First-principles data

r²SCAN predicts that Nb2TaMo3 (P2/m) has a λe-ph of 0.332 and an electronic mean free path at T = 300 K of 12.32 nm.
r²SCAN predicts that VIr7 (Fm-3m) has a λe-ph of 0.422 and an electronic mean free path at T = 300 K of 7.703 nm.
r²SCAN predicts that V3C (Cmcm) has a λe-ph of 0.309 and an electronic mean free path at T = 300 K of 6.490 nm.
r²SCAN gives TiNb6In (Pm-3, cubic) (remark: doubtful) a λe-ph of 1.100 and an electronic mean free path at T = 300 K of 1.322 nm.
r²SCAN predicts that ZrNiCuAl (F-43m) has a λe-ph of 0.424 and an electronic mean free path at T = 300 K of 4.939 nm.
r²SCAN predicts that NiB (Pnma, orthorhombic) has a λe-ph of 0.317 and an electronic mean free path at T = 300 K of 7.346 nm.
r²SCAN predicts that Ga2AlN2P (P3m1, trigonal) (under biaxial strain of -2% in the (11-20) plane) (remark: doubtful) has a λe-ph of 0.108 and an electronic mean free path at T = 300 K of 45.04 nm.
r²SCAN gives rock-salt HfC a λe-ph of 0.194 and an electronic mean free path at T = 300 K of 23.62 nm.
r²SCAN predicts that TaMoW2 (Fm-3m) (on the lattice of TaNbW2) has a λe-ph of 0.236 and an electronic mean free path at T = 300 K of 18.26 nm.
GGA-PBEsol gives Pd3Au (Cmmm, orthorhombic) a λe-ph of 0.253 and an electronic mean free path at T = 300 K of 10.15 nm.
r²SCAN predicts that ScVB4 (Immm, orthorhombic) (keeping the ScTaB4 lattice) has a λe-ph of 0.161 and an electronic mean free path at T = 300 K of 14.48 nm.
GGA-PBEsol predicts that CuAg3 (Pm-3m) (on the lattice of PdAg3) has a λe-ph of 0.173 and an electronic mean free path at T = 300 K of 32.48 nm.
GGA-PBEsol gives C54 TiSi2 (Fddd) (+1.2% uniaxial strain along [001]) a λe-ph of 0.271 and an electronic mean free path at T = 300 K of 11.96 nm.
GGA-PBEsol predicts that Ti6GaSi (Pm-3, cubic) (remark: doubtful) has a λe-ph of 0.984 and an electronic mean free path at T = 300 K of 1.044 nm.
GGA-PBEsol predicts that W3Mo5 (Fmmm, orthorhombic) has a λe-ph of 0.361 and an electronic mean free path at T = 300 K of 14.26 nm.
r²SCAN predicts that MgRuIrGa (F-43m) (on the lattice of MgRuIrSn) has a λe-ph of 0.769 and an electronic mean free path at T = 300 K of 3.372 nm.
r²SCAN predicts that rutile-type RuO2 (+1.12% shear, axes [100] and [001]) has a λe-ph of 0.624 and an electronic mean free path at T = 300 K of 5.464 nm.
r²SCAN predicts that PtTe (Cmcm, orthorhombic) has a λe-ph of 0.375 and an electronic mean free path at T = 300 K of 11.46 nm.
r²SCAN predicts that TaPtCu4 (F-43m, cubic) has a λe-ph of 0.615 and an electronic mean free path at T = 300 K of 2.596 nm.
r²SCAN predicts that Y4CS2 (Cmmm, orthorhombic) has a λe-ph of 0.287 and an electronic mean free path at T = 300 K of 7.281 nm.
r²SCAN gives TaWN2 (Cmc2_1, orthorhombic) a λe-ph of 0.962 and an electronic mean free path at T = 300 K of 3.090 nm.
GGA-PBEsol gives HfSi (Cmcm, orthorhombic) (keeping the TiSi lattice) a λe-ph of 0.132 and an electronic mean free path at T = 300 K of 30.26 nm.
r²SCAN gives PtAl6 (C2/m, monoclinic) a λe-ph of 0.417 and an electronic mean free path at T = 300 K of 13.42 nm.
r²SCAN gives AgAl (Cmme, orthorhombic) a λe-ph of 0.329 and an electronic mean free path at T = 300 K of 14.16 nm.